First-principles data

yttrium tungstate in P$\bar{1}$, #2 by Slack's formula on r2SCAN's elastic constants => κ$_{L}$ (Slack, 300 K) 1.3 W/(m K)
Li7AlGe2P6 in P1, (1-10) surface by r²SCAN (remark: may be polar) => specific surface energy 0.6 J/m²
Mg$_{3}$WO$_{6}$ in Pc, #7 by r2SCAN+U => calculated E$_{g}$ (direct) 3.74 eV
LiNi$_{7}$O$_{8}$ in Fm$\bar{3}$m, #225 by r²SCAN => formation energy -1.3 eV per atom
BaLa$_{2}$O$_{4}$ in Pnma, #62, (001) surface plane by r²SCAN => specific surface energy 0.7 J/m²
FeGaBP$_{3}$O$_{12}$ in P6$_{3}$, #173 by r2SCAN+U => formation energy -2.4 eV per atom
PtAuTe$_{4}$ in C2/m, #12 by r2SCAN+rVV10 => ratio of the second-largest to the largest principal plasma energy 0.89, solar absorptivity of a planar surface 28 %, luminous transmittance in daylight (10 nm film) 21 %, quasi-static Q$_{LSPR}$ (−ε$_{1}$/ε$_{2}$) at 633 nm 0.91, reflectance at 633 nm 76 %, ΔR between polarizations at 633 nm 4 points
SrThAsP in I4$_{1}$md, #109, temperature: 300, grain: 50 by r2SCAN+rVV10 => lattice contribution to the thermal conductivity at room temperature, maximized over direction (Boltzmann equation, r2SCAN functional) 8.81 W/(m K), lattice contribution to the thermal conductivity at room temperature (directional average, single isotope per element, r2SCAN + BTE) 7.58 W/(m K), four-phonon scattering fraction for heat-carrying modes at room temperature from the Boltzmann transport equation with r2SCAN 7.1 %, mean free path above which phonons carry half of the heat at room temperature (Boltzmann transport, r²SCAN) 52.1 nm, a-axis lattice thermal conductivity at room temperature (r2SCAN, phonon BTE) 8.81 W/(m K), component of the lattice thermal conductivity tensor along b at room temperature (DFT-r2SCAN, BTE) 8.81 W/(m K)
Fe3Ni in R-3m by r²SCAN => average volume per atom 12 A^3/atom
Ag2CuO4 in P21/c by r2SCANh => calculated E$_{g}$ 0.0 eV
2H-barium nickelate in P6$_{3}$/mmc, #194, temperature: 600, bands: hse06, carriers: electrons, doping: 19 by AMSET without the carriers' screening of phonons (r2SCAN's bands fitted to HSE06's, with spin-orbit coupling) => Seebeck coefficient calculated with AMSET at 600 K and an electron concentration of 10¹⁹ cm⁻³ -588 μV K⁻¹, maximum n-type power factor at 600 K (AMSET) 3.7 μW/(cm K²), AMSET power factor at 600 K and optimal electron doping along the most favourable axis 7.2 μW/(cm K²), thermoelectric power factor (PF) anisotropy ratio, best/worst axis, with electron doping optimised for the best axis (AMSET, T = 600 K) 3.6, maximum figure of merit zT under electron doping at 600 K using an assumed lattice thermal conductivity 0.21
OsGa$_{2}$ in I4/mmm, #139 by r²SCAN => bulk modulus B$_{0}$ 205 GPa
silicon dicarbide in Pbam, #55 by r2SCAN+rVV10 => lowest principal plasma energy 0.56 eV, ratio of the second-largest to the largest principal plasma energy 0.49, solar absorptivity of a planar surface 67 %, luminous transmittance in daylight (10 nm film) 88 %, quasi-static Q$_{LSPR}$ (−ε$_{1}$/ε$_{2}$) at 1064 nm 1.72, reflectance at 1064 nm 38 %
LiMnRu$_{8}$ in P$\bar{6}$m2, #187, (0001) surface plane by r²SCAN => work function φ 2.1 eV
Cu$_{3}$AuO$_{2}$ in I4$_{1}$32, #214, (211) surface plane by r2SCAN+U => specific surface energy 0.8 J/m²
Ti$_{3}$Sn$_{7}$O$_{20}$ in Cmmm, #65 by TASK => calculated difference between the minimum direct gap and the fundamental gap with the TASK functional 0.00 eV
HgSi2O5 in P21/c by r²SCAN => calculated E$_{g}$ 3.9 eV
CoSnTa$_{2}$O$_{8}$ in C2/c, #15 by r2SCAN+U => total magnetic moment per atom 0.0 μB per atom
KB3Se5 in Pna21 by r²SCAN => modulus of elasticity in shear 15 GPa, Young's modulus 37 GPa
RbKNaAlH2F4 in P42/mmc by r2SCAN+rVV10 => total magnetic moment per atom 0.0 μB per atom
Li$_{2}$HfP$_{2}$ in P$\bar{3}$m1, #164, temperature: 300, grain: 50 by Boltzmann equation in PET-MAD, on a structure that the potential relaxed and DFT didn't (remark: without scattering by electrons) => κ$_{ph}$,b (300 K, MLIP + BTE) 9.07 W/(m K), phonon thermal conductivity along the c axis at room temperature from the BTE with an ML potential 5.49 W/(m K), average lattice thermal conductivity at room temperature for a grain size of 50 nm (BTE, machine-learning potential) 3.74 W/(m K)
Mg$_{3}$Cd$_{5}$Sb$_{8}$ in P1, #1, temperature: 900, bands: hse06, carriers: holes, doping: 19 by strained cells' stresses (r2SCAN+rVV10) => longitudinal modulus used as AMSET input 75 GPa
LuTa$_{7}$O$_{19}$ in P$\bar{6}$c2, #188 by r²SCAN => bulk modulus B$_{0}$ 202 GPa
Cd$_{2}$ZnS$_{3}$ in Imm2, #44 by G0W0@r2SCAN (with r2SCAN's spin-orbit coupling added) => calculated direct QP gap minus fundamental QP gap (G_0W_0, SOC included) 0.00 eV